Simulation summary

aminated monoclinic HfO2(001), with 3.8 bridging NH2 and 3.8 bridging OH per nm², then modified (added HCl: 5.7 per nm²), recoil ejection of Cl from the surface, kick along the outward normal to the Cl atom, which has no covalent bonds to the surface and lies 0.08 Å below the highest atom, 1.06 nm² cell at 0 K, one trajectory after a recoil of 1.248 eV, the departing fragment being the kicked atoms with any ligands that hung on them, less any that have broken away by r2SCAN molecular dynamics (remark: may be off, as the trajectory didn't conserve energy well) -> sum of the atomic-sphere magnetic moments of the departing fragment at 221.8 fs 0.00 Bohr magnetons